Simulation summary

PBE0-D3(BJ)//ωB97X-D3(BJ) predicts that the gas-phase reaction SiCl(CH3)2(OCH3) + CH3OH → SiCl(CH3)(OCH3)2 + CH4 (remark: the same calculation in ωB97M-V missed its lab check on activation energies) has a Δ‡H at 298 K (singlet PES, referenced to separated reactants) of 148.1 kJ/mol.
B3LYP-D4/C-PCM gives the intermediate for Hf-O bond breaking in HfO2 wet etching by aqueous F⁻ (cluster model Hf(OH)3-OHf(OH)3) (6 further explicit waters, etchant at 1 mol/L, a path on which the metal first binds the new group; at this point: with the bond whole and a new group other than water on the metal) a Hf–O(leaving group) distance of 2.188 Å, a hafnium–fluorine distance in the new bond of 2.028 Å and an entering group–reaction centre–leaving group bond angle of 86 deg.
r2SCAN+rVV10 predicts that the reaction CH3* + H* → CH4(g) (recombinative desorption) at two bonded surface atoms (In-CH3 and As-H) on otherwise unpassivated GaAs(110) surface (1.35 nm² cell) has a net charge of the reacting As atom from Bader analysis of the transition state of -0.59 e, a net charge of the reacting In atom from Bader analysis of the transition state of 0.92 e, a net charge of the reacting H atom from Bader analysis of the transition state of 0.02 e and a net charge of the reacting C atom from Bader analysis of the transition state of -0.38 e.
LAK on r2SCAN geometries predicts that an O atom (bonded to 1 In and 3 Zn at 2.00 to 2.26 Å) in a-InZnO (In:Zn = 1:5) (defect-free, quenched sample 6) (remark: such values missed their lab check; a learned potential made the glass) has a C_Q (e²qQ/h) of ¹⁷O of 3.89 MHz.
HSE06-D3(BJ)//r2SCAN+rVV10 with a ωB97M-V cluster correction gives the etch step (*Si)2SiF2 + Br(g) → (*Si)SiBrF2 + *Si• (Br• breaking the Si-Si back bond; once the site has reacted with 1 F2) on Si(111), with one F on each top Si atom (1.15 nm² cell) (remark: not checked against measurements; an adsorbed atom starts beneath the surface; the path was followed in a higher electronic state; without the halogen atom's spin-orbit coupling) a ΔE_rxn (separated reactants → product) of -1.52 eV.
rev-vdW-DF2 on r2SCAN+rVV10 geometries predicts that lone niobium adatom on suspended monolayer 1H-MoSe2 with one Mo vacancy and its entire first Se coordination shell of six atoms also vacant (remark: the same calculation in r2SCAN+rVV10 missed its lab check; includes a lasting relaxation of the sheet; the empty opening is metastable) has a binding energy at the most stable site, relative to the free atom (positive = bound) of 8.91 eV, a transition-state energy for penetration relative to the free atom of -8.28 eV, an energy at the most stable site relative to an adatom on the pristine sheet of -6.44 eV and an energy of the penetration transition state referenced to the adatom on the pristine sheet of -5.82 eV.
r2SCAN+rVV10 predicts that a shorted capacitor of polar (Pca21) Hf0.5Zr0.5O2 (111) between Pt(111) electrodes (6 cation planes thick, ordered alloy, fcc Pt strained to fit the film, abrupt single-domain model, polarization counted from cubic fluorite, with Y in place of all the outermost cations and 1/2 O removed for each outermost cation at its top interface, polarized toward the top interface, planes counted from the interface that the polarization points away from) (remark: not checked against measurements; an electrode reconstructed) has an average cation charge from Bader analysis in cation layer 1 of 2.63 e, an average cation charge from Bader analysis in cation layer 2 of 2.67 e, an average cation charge from Bader analysis in cation layer 3 of 2.67 e, an average cation charge from Bader analysis in cation layer 4 of 2.67 e, an average cation charge from Bader analysis in cation layer 5 of 2.67 e and an average cation charge from Bader analysis in cation layer 6 of 2.14 e.
ωB97M-V/C-PCM//B3LYP-D4 gives the oxidation of the Si–Ge bond in Si(GeH3)3-GeH3 (a cluster model of SiGe) by aqueous H2O2 in the presence of HCl (3 further explicit waters, etchant at 1 mol/L, its parts already together, one-step oxidation) (remark: this method missed its lab check; probably too high, as this functional overestimates saddles with a long O-O bond) an activation Gibbs energy ΔG‡ with respect to separated reactants, Si–O and Ge–O bonds forming, Si–Ge and O–O bonds breaking, 2 H transfers, 25 °C of 156.7 kJ/mol.